We ran r²SCAN on HSE06 geometries on a La dopant on a Hf site adjacent to a Ti dopant on a Hf site in HfSiO4 (space group I4_1/amd) (charge +1, spin 1, about C1 symmetry, nucleus: Hf with 8 O at 2.04 to 2.29 Å, 8.56 Å from the atom with the most spin) and found that its integrated spin magnetization in the atom's Voronoi volume is -0.011 electrons.

When a C dopant on an O site adjacent to a Lu dopant on a Hf site in baddeleyite-type HfO2 (charge +2, spin 1/2, on the O site with 3 Hf at a mean 2.08 Å, about C1 symmetry, nucleus: Lu with 6 O at 2.13 to 2.28 Å and 1 C at 2.65 Å, part of the defect, 2.65 Å from the atom with the most spin) is calculated with r²SCAN on HSE06 geometries, the integrated spin magnetization in the atom's Voronoi volume is 0.000 electrons.

When a substitutional Ga impurity adjacent to a substitutional S impurity in diamond cubic Si (space group Fd-3m) (charge 0, spin 1/2, about C3v symmetry, nucleus: Ga with 3 Si at 2.38 Å and 1 S at 2.59 Å, part of the defect, 4.0 Å from the atom with the most spin) is calculated with DD-PBE0 on HSE06 geometries (remark: probably depends on the cell's size), the integrated spin magnetization in the atom's Voronoi volume is 0.024 electrons.

We ran PBEsol on HSE06 geometries on Nb on Si's site in zinc-blende SiGe (space group F-43m) (an ordered alloy, charge 0, spin 1/2, about D2d symmetry, nucleus: Si with 4 Ge at 2.39 to 2.40 Å, 3.97 Å from the atom with the most spin, mean of 8 alike) and found that its integrated spin magnetization in the atom's Voronoi volume is 0.012 electrons.

We ran DD-PBE0 on HSE06 geometries on a N dopant on an O site adjacent to a N dopant on an O site in ordered Hf0.5Zr0.5O2 (space group Pc) (polar orthorhombic phase, Hf and Zr in alternate (001) planes, charge -1, spin 1/2, on the O site with 2 Hf and 1 Zr at a mean 2.11 Å and the O site with 2 Hf and 2 Zr at a mean 2.19 Å, about C1 symmetry, nucleus: Zr with 5 O at 2.06 to 2.29 Å and 2 N at 2.09 to 2.21 Å, 2.21 Å from the atom with the most spin) (remark: this charge is never the stable one) and found that its integrated spin magnetization in the atom's Voronoi volume is -0.014 electrons.

We ran DD-PBE0 on HSE06 geometries on O on P's site next to Zn on Ga's site in zinc-blende GaP (space group F-43m) (charge -1, spin 1/2, about Cs symmetry, nucleus: P with 4 Ga at 2.35 to 2.39 Å, 2.39 Å from the atom with the most spin) (remark: this charge is never the stable one) and found that its integrated spin magnetization in the atom's Voronoi volume is 0.055 electrons.

We ran r²SCAN on HSE06 geometries on a Ge dopant on a Si site adjacent to an O dopant on a C site in 4H-SiC (space group P6_3mc) (4H polytype, charge +1, spin 1/2, on the hexagonal site of C and the quasi-cubic site of Si, about Cs symmetry, nucleus: Si with 4 C at 1.87 to 1.89 Å, 2.96 Å from the atom with the most spin, mean of 2 alike) and found that its integrated spin magnetization in the atom's Voronoi volume is 0.024 electrons.

We ran PBEsol on HSE06 geometries on La on Zr's site next to La on Zr's site in monoclinic ZrO2 (space group P21/c) (charge -1, spin 1/2, about C1 symmetry, nucleus: La with 7 O at 2.21 to 2.54 Å, part of the defect, 2.54 Å from the atom with the most spin) (remark: this charge is never the stable one) and found that its integrated spin magnetization in the atom's Voronoi volume is 0.005 electrons.

When a S dopant on a P site adjacent to an In vacancy in zinc-blende InP (charge 0, spin 1, about Cs symmetry, nucleus: In with 4 P at 2.54 to 2.56 Å, 2.55 Å from the atom with the most spin, mean of 2 alike) is calculated with r²SCAN on HSE06 geometries (remark: the ground state is unsure), the integrated spin magnetization in the atom's Voronoi volume is 0.001 electrons.

When C on Si's site next to Hf on Si's site in β-Si3N4 (space group P63/m) (charge +1, spin 1/2, about C1 symmetry, nucleus: Si with 4 N at 1.70 to 1.77 Å, 3.28 Å from the atom with the most spin) is calculated with DD-PBE0 on HSE06 geometries, the integrated spin magnetization in the atom's Voronoi volume is 0.001 electrons.

We ran PBEsol on HSE06 geometries on a N dopant on an O site adjacent to a N dopant on an O site in cubic Y2O3 (space group Ia-3) (charge +1, spin 1/2, about C2 symmetry, nucleus: Y with 4 O at 2.25 Å and 2 N at 2.27 Å, 2.27 Å from the atom with the most spin) and found that its integrated spin magnetization in the atom's Voronoi volume is 0.003 electrons.

When a Cd dopant on a Ga site adjacent to a Zn dopant on a Ga site in hexagonal GaN (charge 0, spin 1, about C1 symmetry, nucleus: Ga with 4 N at 1.93 to 1.95 Å, 1.93 Å from the atom with the most spin, mean of 2 alike) is calculated with PBEsol on HSE06 geometries, the integrated spin magnetization in the atom's Voronoi volume is 0.002 electrons.